Calculated properties

Compound & System & Functional & Remark & Δa/a per unit doping concentration [Å^3] & Calculated lattice-strain contribution to the doping-induced band gap change [eV] \\
\hline
γ-InSe (R3m) with P on 3.12% of the Se sites (5.3×10²⁰ cm⁻³) & bulk layered crystal, periodic array of neutral dopants, site beside 3 In (in its layer's lower half, along z), at the undoped r2SCAN+rVV10 lattice, site symmetry 3m & r2SCAN+rVV10 & not checked against measurements; another form is close in energy, and other methods may prefer it & -4.34 & -0.104 \\